Computed values

* Zn2Hg2SSe3 (space group P3m1): LDA+SOC (remark: without LO-TO splitting) highest Γ-point phonon frequency 315 cm^-1
* orthorhombic K₂PdS₂ (space group Cmc2₁): DFT (r2SCAN) calculated Eg 1.37 eV
* orthorhombic TiTa₃Si₂ (space group Fmm2), +1.5% biaxial strain in the (001) plane, other dimensions held: DFT (r2SCAN) DOS within ~0.2 eV of EF 0.579 states/eV per atom, energy relative to the unstrained structure 10.71 meV per atom, average of the two in-plane principal stresses (tension taken as positive) 6.935 GPa
* hexagonal Ca₃PdAl₃Ge₂ (space group P-62m): DFT (PBEsol) room-temperature resistivity 31.1 μΩ·cm
* RuIr (space group P3m1): r2SCAN+rVV10 heat of formation 0.00 eV/atom
* tetragonal ZrAlSe (space group P4/nmm), on the lattice of ZrGaSe: DFT-LDA DOS within ~0.2 eV of EF 0.509 states/eV per atom
* hexagonal aluminium diboride (space group P6/mmm): r2SCAN+D4 DOS within ~0.4 eV of EF 0.117 states/eV per atom
* cubic NiAlP (space group F-43m): DFT (PBEsol) minimum optical phonon frequency ω_min at the Γ point (imaginary modes negative) 262.1 cm^-1
* WPtAg (space group P4/nmm), -1.2% biaxial strain in the (001) plane: DFT (PBEsol) (remark: without LO-TO splitting) highest Γ-point phonon frequency 221 cm^-1
* orthorhombic ordered TiSi₀.₇₅Ge₀.₂₅ (space group Cmmm): DFT (r2SCAN) heat of formation -0.51 eV/atom
* orthorhombic Fe₅Sn (space group Cmmm), on the lattice of Fe5Ge: PBEsol+DMFT largest long-lived d-shell local moment in the paramagnetic state 2.150 Bohr magnetons, largest unscreened (instantaneous) d-shell local moment 2.502 Bohr magnetons
* Bi6WO12 (space group R-3): hybrid DFT (HSE06) calculated Eg 3.42 eV
* cubic TiNbV₄ (space group F-43m): r2SCAN+SOC volume per atom 14.9 Å³ per atom
* monoclinic dialuminum triselenide (space group Cc), -1% biaxial strain in the (001) plane: DFT (r2SCAN) minimum optical phonon frequency ω_min at the Γ point (imaginary modes negative) 56.83 cm^-1, relative permittivity εr (electronic contribution, averaged over directions) 5.422, isotropically averaged refractive index n(λ → ∞) 2.328
* triclinic Tl₂SiSe₃ (space group P-1), -1.6% biaxial strain in the (001) plane: DFT (PBEsol) (remark: without LO-TO splitting) highest Γ-point phonon frequency 446 cm^-1
* ZnNiSb2 (space group P-3m1): SevenNet-0 (machine-learned potential) minimum optical phonon frequency ω_min at the Γ point (imaginary modes negative) -30.70 cm^-1